Simulation summary

| Formula | Space group | Theory | Result |
|---|---|---|---|
| CsKOsO4 | I-4 | PBEsol | formation energy -1.40 eV per atom |
| AgCuCaBa | Amm2, no. 38 | r2SCAN | density of states N(E) averaged over approximately E_F ± 0.2 eV 0.621 states/eV per atom; average v_F 4.426 10⁵ m/s; orientationally averaged unscreened plasma frequency 3.795 eV; directionally averaged resistivity–mean free path product 18.30 10⁻¹⁶ Ω m² |